amorphous HfO2 surface bearing 6.7 OH groups per nm², reaction C6H11O* + H2O → C6H12O + OH* at a full inhibitor layer of 3-hexyne (bound by hexyne + H* → C6H11*; 2.5 per nm²), in-plane cell area 1.19 nm², pressure of the gas 10 Pa by transition-state theory on ωB97M-V//r2SCAN+rVV10 (remark: r2SCAN+rVV10 missed its lab check on layers' densities and losses; one patch of a glass that a learned potential made) → log10 of the net rate per site in s⁻¹ at 150 °C, for this reaction in the absence of competing ones -0.3, log10 of the net rate per site in s⁻¹ at 250 °C, for this reaction in the absence of competing ones 0.9, log10 of the net rate per site in s⁻¹ at 350 °C, for this reaction in the absence of competing ones 1.2, log10 of the net rate per site in s⁻¹ at 450 °C, for this reaction in the absence of competing ones 1.2
gaseous CuCp(PH3), name: (cyclopentadienyl)(phosphine)copper by ωB97X-D3(BJ) → zero-point vibrational energy (ZPVE) 3.032 eV
gas-phase reaction Al(Me-amd)I2 → Al(CH3)I2 + CH3NCNCH3, Me-amd: N,N'-dimethylacetamidinate by optB88-vdW//PBE0-D3(BJ) (remark: not checked against measurements) → 298 K enthalpy of reaction 258.6 kJ/mol
CH adsorbate layer on the Si termination of ZrSi2(021) (axis convention c < a < b), in-plane cell area 0.92 nm² by rev-vdW-DF2 (remark: the surface itself rearranges) → work function at an adsorbate density of 8.7 nm⁻² 3.99 eV, average QTAIM (Bader) charge per adsorbate at 8.7 nm⁻² -1.74 e, work function at an adsorbate density of 10.9 nm⁻² 3.92 eV, average QTAIM (Bader) charge per adsorbate at 10.9 nm⁻² -1.77 e
initially bare TiN(100), then modified (N replaced by 2 O: 1.4 per nm²), recoil ejection of TiO from the surface, kick along the outward normal to the group TiO as a whole, which has 4 Ti-N and 1 Ti-O bonds to the surface and whose Ti lies 1.65 Å below the highest atom, 0.71 nm² cell at 0 K by r2SCAN molecular dynamics (remark: not checked against measurements; the threshold for a recoil of one of its atoms alone could be quite different) → recoil energy threshold 7.31 eV, ratio of threshold recoil energy to frozen-atom removal energy 0.99
InP [F-43m], Cd on In's site at the intrinsic stacking fault on (111), charge state -1 by r²SCAN (remark: not checked against measurements) → dopant segregation energy at the site closest to the fault plane, taken from the side of the polar fault with the lower dopant energy, negative values meaning segregation is favored 0.021 eV, dopant segregation energy at the most favorable site near the fault, taken from the side of the polar fault with the lower dopant energy, negative values meaning segregation is favored 0.002 eV
Be/Ge co-substituted wurtzite AlN with cation-site fractions of 12.5% Be and 12.5% Ge, zero pressure, one Al36Be6Ge6N48 SQS by r2SCAN+rVV10 (remark: this method missed its lab check) → electromechanical coupling coefficient k_t² 4.6 %
bare (111)-oriented silver surface, ordered monolayer of the carboxylic acid C9H18O2 (R-COOH → RCOO* + ½ H2, R = octyl), grafting density 3.97 molecules/nm², 2 per simulation cell by BEEF-vdW on rev-vdW-DF2 geometries (remark: this kind of calculation missed its lab check; such changes were mostly too negative) → ΔΦ -0.02 eV
gaseous TiClBr3, name: tribromochlorotitanium by ωB97M-V//ωB97X-D3(BJ) (remark: not checked against measurements; unsure, as CCSD(T) disagrees) → EA_v 2.71 eV, adiabatic EA 3.25 eV, VDE (anion) 3.63 eV
phosphosilicate glass (PSG) with P:Si = 1:8 (Si32P4O74 model), one He atom, at the transition state in one cell's bottleneck window, ringed by 9 silicon, 1 phosphorus and 10 oxygen atoms, centered 2.21 Å from the nearest atom of the unperturbed matrix, closest approach 2.41 Å between helium and oxygen by r2SCAN+rVV10 (remark: the glass is a bond-switching model) → highest harmonic frequency of the guest (host atoms fixed) 410 cm-1, ω_harm of the guest (2nd highest mode, fixed host) 260 cm-1
β-Si3N4 [P6_3/m], La_Si, 1×10²⁰ cm⁻³ defects in the -1 charge state, La displaced on relaxation into an interstitial–vacancy-like pair, without phonon–carrier scattering by r2SCAN + T-matrix and Boltzmann transport (remark: this method missed its lab check on dopants that give free carriers; the defect's scattering is probably a little low; this method makes the pure crystal's conductivity far too high) → mode-averaged phonon-defect scattering rate at ν = 2 THz 19 ns⁻¹, mode-averaged phonon-defect scattering rate at ν = 3 THz 120 ns⁻¹, mode-averaged phonon-defect scattering rate at ν = 4 THz 63 ns⁻¹, mode-averaged phonon-defect scattering rate at ν = 6 THz 170 ns⁻¹, mode-averaged phonon-defect scattering rate at ν = 8 THz 240 ns⁻¹, mode-averaged phonon-defect scattering rate at ν = 12 THz 200 ns⁻¹
pair of neutral In and Bi atoms in vacuum, lowest state found, referenced to the free atoms by scalar-relativistic CCSD(T) (remark: not checked against measurements; lacks spin-orbit coupling, which matters here) → potential energy of interaction with the atoms 2 Å apart 3.895 eV, potential energy of interaction with the atoms 2.2 Å apart 0.934 eV, potential energy of interaction with the atoms 2.4 Å apart -0.453 eV, potential energy of interaction with the atoms 2.6 Å apart -1.058 eV
rutile TiO2 with 1 V for Ti and 1 N for O in 8 formula units, lowest arrangement found, stress-free, space group Cm, the ideal rutile cell's axes a ≤ b, single domain at 0 K and fixed strain by r2SCAN+rVV10 with PBEsol's Born charges and ε∞ (remark: this method missed its lab check; the cell is polar, so this may be a frozen ferroelectric's response; undoped rutile TiO2 comes out much too soft) → effective k value along c over ±1 MV/cm 182, P_ind (1 MV/cm, c axis, stiffer polarity) 15.27 μC/cm², U_stored (1 MV/cm, E ∥ c, stiffer polarity) 7.24 J/cm³, field-induced polarization at 1 MV/cm along c (softer field polarity) 16.85 μC/cm², stored energy density at 1 MV/cm along c (softer field polarity) 8.19 J/cm³
the gas-phase reaction Zr(NHtBu)(OMe)3 → Zr(NH2)(OMe)3 + Me2C=CH2 by PBE0-D3(BJ) → imaginary frequency of the transition state (absolute value) 842 cm-1, C-H distance of the breaking bond at the TS 1.754 Å, N-C distance of the breaking bond at the TS 1.575 Å, forming N-H bond length in the transition state 1.123 Å
zinc-blende GaAs [F-43m], Y on Ga's site, neutral, 1e20 defects/cm³ by HSE06 (partly with r2SCAN force constants) + T-matrix and Boltzmann transport (remark: the same calculation in r2SCAN missed its lab check; from a small supercell, whose images affect the defect strongly) → lattice thermal conductivity at 300 K with defect scattering from the mass difference only 44.4 W/m·K, lattice thermal conductivity κL at 300 K including only the force-constant perturbation of the defect 23.3 W/m·K
single Ru adatom on the Cu_0.75Sb_0.25 top layer of Cu(111) by r2SCAN+rVV10 (remark: the adatom is metastable, as it's lower once it enters or rearranges the surface; the added element's arrangement is assumed) → place-exchange energy with a surface atom -1.520 eV